Calculated properties

r2SCAN ΔSCF on HSE06 geometries run on Al2O3/Al0.25Ga0.75N(0001), O atom (bonded to 1 H at 0.98 Å and 2 Al at 1.77 to 1.81 Å; bonded to the added H; 4.9 Å into the amorphous Al2O3 from the interface at the Ga face (0001) of Al0.25Ga0.75N) at interstitial H (charge +1; 4.9 Å into the amorphous Al2O3 from the interface at the N face (000-1) of Al0.25Ga0.75N) in a stack (remark: atoms' shifts narrowly missed their lab check; one small model of the interface; the glass has partly ordered) finished: O 1s core-level shift relative to the same atom in the defect-free structure = 3.12 eV
PBEsol on HSE06 geometries run on 4H-SiC, defect pair of Cl incorporated on the C sublattice and B incorporated on the Si sublattice, 4H polytype, charge +1, spin 1/2, on the hexagonal site of C and the quasi-cubic site of Si, about C1 symmetry, nucleus: C with 4 Si at 1.83 to 1.91 Å, 1.83 Å from the atom with the most spin finished: isotropic ¹³C hyperfine coupling constant = 29.5 MHz, dipolar part of the ¹³C hyperfine interaction, (A∥ − A_iso)/2 = 1.27 MHz, Voronoi atomic spin population ρ = 0.028 electrons
r2SCAN on r2SCAN+rVV10 geometries run on LaAlO3 with an amorphous structure, reaction Al-O + H2O → Al-OH + H-O of one molecule with one Al-O bond, single typical site, bond length 1.78 Å, target Al coordination: 4 O, leaving O coordination: 2 Al and 1 La, angles to the bond at O: 114°, 122° (remark: not checked against measurements; a learned potential made the glass; other bonds change too; the search is unsure in glasses with a metal) finished: E(pre-reaction complex) − E(empty glass) − E(free molecule) = -0.22 eV
PBEsol run on polar orthorhombic (Pca21) Hf0.75Zr0.25O2 with Sc on 12.5% of the cation sites and compensating vacancies on 3.12% of the O sites, stress-free, one quasi-random Hf21Zr7Sc4O62 cell, lowest unconstrained path found for polarization reversal in 32 formula units (remark: not checked against measurements) finished: barrier height for polarization switching = 22.0 meV per formula unit
one-shot HSE06 on r2SCAN+rVV10 orbitals and geometries run on antipolar o-HfO2 (100) film (Pbca, freestanding, 6 cation layers thick), Miller indices referred to a 10.0 × 5.2 × 5.0 Å cell, under -3% biaxial strain, clean surfaces (remark: not checked against measurements; it may have no barrier to the lower form; only metastable; the k-mesh can miss a band edge) finished: electron affinity (E_vac − bulk EC), higher-E_vac face = 2.88 eV, EA (bulk band edge, lower-vacuum-level surface) = 2.83 eV
r2SCAN+rVV10 run on pristine Mo(110) slab, gain peak (mostly the wag of NH2 bonded to Mo and N) in the infrared difference spectrum (after less before, reacting groups only, field normal to the surface, 20 cm-1 line width) of the step N2H4 → NHNH2* + H* (N2H4 dissociates at a bond to H), 1.1 nm² surface cell (remark: such values missed their lab check in r2SCAN+rVV10; the product may have lower forms) finished: harmonic frequency ω = 1078 1/cm
unimolecular rate theory on r2SCAN-D4//PBE0-D3(BJ) run on gaseous AlH2(iPr-amd), 10 Pa in 100 Pa of N2, iPr-amd: N,N'-diisopropylacetamidinate (remark: the same calculation in ωB97M-V missed its lab check on main-group rates; a structure keeps a stray imaginary mode) finished: log10 of an upper bound on the summed rates of all one-step unimolecular decomposition channels in s⁻¹ at 400 °C = -1.9
r2SCAN run on amorphous Ga-Zn mixed oxide with a molar Ga-to-Zn ratio of 5:1, Ga atom (bonded to 4 O and 1 H; to 5 O without the defect; 1.74 Å from the defect) at interstitial H (charge -1; as H on metal; nearest metals Zn at 1.7 Å, Ga at 1.7 Å, Zn at 2.5 Å, Ga at 2.9 Å and Ga at 3.1 Å) (remark: not checked against measurements; a learned potential made the glass; usually not the lowest form at this charge; without the cell's charged background, about 0.2 eV higher per unit of positive charge; with the core hole its sign may differ) finished: initial-state Ga 1s binding energy relative to the average for gallium in the defect-free film = -0.40 eV, initial-state gallium 1s core-electron binding energy minus that of the same atom without the defect = -0.46 eV
r2SCAN run on Mo2C (Pbcn), Ge migration by the vacancy mechanism, on Mo's site, paired with a vacancy of Mo, axes a < c < b (remark: not checked against measurements) finished: solute–vacancy binding energy (positive = attractive) = 1.25 eV
HSE06 run on H interstitial at Si3N4/polar GaN interfaces, depth 2.7 Å in amorphous Si3N4 from interface 1 (Ga-polar (0001) GaN/a-Si3N4), q = +2: bonded to 1 N, q = -1: bonded to 1 Si (remark: one site in one model; the defect moves or rebonds away from this site; this method missed its lab check) finished: A_iso(14N) of the atom with the highest spin population, q = +2 = 26.6 MHz
rev-vdW-DF2 run on reaction Ti(CH3)2Cp2* → Ti(CH3)2(Cp)* + (Cp)* on Si-terminated C54-TiSi2(111) precovered with 8.8 Si per nm², supercell area of 1.82 nm² (remark: the search may have missed a lower arrangement of the layer) finished: d(Ti–C) at the transition state for the bond being cleaved = 2.49 Å, magnitude of the TS imaginary frequency with the slab atoms held fixed = 49 1/cm, net atomic Bader charges summed over the adsorbate in the transition state = -0.02 e, ZPE correction to the forward barrier = -0.09 eV
r2SCAN run on GB diffusion of Sb in the Σ5 (310)[001] symmetric tilt GB of fcc Rh (remark: this method missed its lab check) finished: segregation energy from the Rh lattice interior, most stable bulk site as reference (negative = stable segregation) = -0.66 eV
r2SCAN run on N_O near the a-Al2O3/a-InGaZn4O7 interface, a-InGaZn4O7 side, 1.0 Å from interface 1, local coordination 1 Al + 2 Ga + 1 Zn (remark: one site in one model; the glass itself may hold the carrier; includes a wider rearrangement of the stack; the same calculation in HSE06 missed its lab check) finished: (+2/-1) charge transition level above the a-InGaZn4O7 VBM = 0.43 eV
r2SCAN run on zinc blende InAs, H incorporated on the As sublattice, charge q = 0, off-site relaxation of H, quasi-interstitial beside the vacant site (remark: the host's gap nearly or wholly closes in this functional) finished: k_stretch(H–In) for the 2 nearest In neighbouring H or its starting site = 1.0 eV/Å², stretching constant k(H–In) for the 3rd–4th nearest In among atoms neighboring H or its starting site = 0.1 eV/Å²
r2SCAN run on amorphous In-Ga mixed oxide with a molar In-to-Ga ratio of 1:5, O atom (bonded to 1 In and 2 Ga; 3.33 Å from the defect) at an O vacancy holding one H (charge +1; as H on metal; the missing O was bonded to 1 In and 2 Ga; nearest metals Ga at 1.7 Å, In at 2.2 Å, Ga at 2.8 Å, Ga at 3.0 Å and Ga at 3.3 Å) (remark: such values missed their lab check; a learned potential made the glass; includes a lasting rearrangement of the glass) finished: ¹⁷O quadrupole coupling constant (C_Q) = 6.10 MHz, quadrupole asymmetry parameter η = 0.04
HSE06 on r2SCAN geometries run on amorphous In-Ga-Zn oxide (In:Ga:Zn = 1:2:1), O atom (bonded to 2 In and 2 Ga; 3.89 Å from the defect) at interstitial H (charge +1; as a hydroxyl; nearest metals Zn at 2.3 Å, In at 2.4 Å, Ga at 2.6 Å, In at 2.6 Å and Ga at 2.8 Å) (remark: such values missed their lab check; a learned potential made the glass; the sign means little, as η is near 1) finished: ¹⁷O quadrupole coupling constant (C_Q) = -1.81 MHz